Calculated properties

When the reaction GeH3* → GeH2* + H* (decomposition of an adsorbed fragment; the group's H moves to a surface Si atom that is three or more bonds from its site, and its Ge atom bonds to a surface Si atom that is two bonds from its site) at the two atoms of one dimer (Ge-GeH3 and Ge-H) on otherwise bare Si(001)-(2×1) (2.36 nm² cell) is calculated with rev-vdW-DF2//r²SCAN+rVV10 (remark: r2SCAN+rVV10 missed its lab check on barriers; a bare dimer is flat rather than buckled in some state; a lower path may exist; a spin crossing wasn't calculated; a structure isn't fully relaxed), the forward reaction barrier, E_a,fwd is 0.65 eV and the E_a,rev is 1.22 eV.
When the reaction AsH3(g) + Cl* → AsH2* + HCl(g) (exchange with a surface group; the two bonds swap partners) at a surface Si atom on Cl:Si(110) surface (1.25 nm² cell) is calculated with rev-vdW-DF2//r²SCAN+rVV10 (remark: not checked against measurements; includes the strain of a crowded layer), the barrier height ΔE‡ referenced to the adsorbed reactant state is 3.10 eV and the E(TS) − E(separated reactants) is 2.91 eV.
We ran optB88-vdW//r²SCAN+rVV10 on the reaction C3H9Si* + H2 → C3H10Si + H* at a full inhibitor layer of (diethylamino)trimethylsilane (bound by SiMe3(NEt2) + H* → SiC3H9* + C4H11N; 2.8 per nm²) on a-SiO2 with a surface OH coverage of 4.1 per nm² (1.45 nm² cell) (remark: r2SCAN+rVV10 missed its lab check on layers' densities and losses; one patch of a glass that a learned potential made; the slab has a lower form) and found that its transition-state energy relative to the adsorbed state is 2.49 eV, its transition-state energy referenced to the reactants at infinite separation is 2.44 eV, its final-state energy with products adsorbed, relative to reactants at infinite separation is 0.81 eV, its reaction energy from the separated reactants to the separated products is 1.39 eV and its ΔE_des (gaseous product) is 0.58 eV.
When the etch step HCl(g) → Cl (on 1 Mg) + H (on 1 O) (HCl splitting its H-Cl bond, starting over Mg and O) on unpassivated MgO(100) surface (1.41 nm² cell) is calculated with r²SCAN+rVV10 (remark: not checked against measurements; no saddle was found), the forward barrier from the starting geometry of the path is 0.00 eV.
When the reaction SiMe3* → SiMe2* + Me* (further dissociation; following SiMe3(NMe2) → SiMe3* + NMe2*; the grafted Si is bonded to three Co of the surface) on clean cobalt (0001) surface (0.84 nm² cell) is calculated with rev-vdW-DF2//r²SCAN+rVV10 (remark: not checked against measurements), the forward reaction barrier, E_a,fwd is 0.42 eV and the E_a,rev is 0.25 eV.
When the reaction OH* + H2 → H* + H2O on OH-terminated a-WO3 (4.1 OH/nm²) as a model for tungsten native oxide (1.46 nm² cell) is calculated with optB88-vdW//r²SCAN+rVV10 (remark: r2SCAN+rVV10 missed its lab check on barriers; from a constrained structure, not a true saddle; one patch of a glass that a learned potential made), the transition-state energy relative to the adsorbed state is 1.72 eV and the transition-state energy referenced to the reactants at infinite separation is 1.61 eV.
When the reaction C6H11O* + H2O → C6H12O + OH* at a full inhibitor layer of 3-hexyne (bound by hexyne + H* → C6H11*; 2.8 per nm²) on Cu native-oxide surrogate, Cu2O(100) with 5.6 bridging OH per square nanometer (1.43 nm² cell) is calculated with HSE06-D3(BJ)//r²SCAN+rVV10 (remark: r2SCAN+rVV10 missed its lab check on layers' densities and losses; the adsorbed and transition states count from slightly different forms of the surface; the reference surface relaxed to a lower form), the transition-state energy relative to the adsorbed state is 0.91 eV.
When the reaction SiH3* + H* → SiH2* + H2(g) (elimination from an adsorbed fragment; the group's H leaves with the other site's H, and its Si atom bonds to that site) at an atom of a step's edge and the lower terrace's nearest (C-SiH3 and Si-H) on stepped 4H-SiC(0001) surface with bilayer steps, H-terminated except at the reaction site (2.62 nm² cell) is calculated with rev-vdW-DF2//r²SCAN+rVV10 (remark: not checked against measurements; a lower path may exist), the forward barrier from the beginning of the reaction path is 2.73 eV and the reverse barrier height with respect to the products in their adsorbed state is 2.16 eV.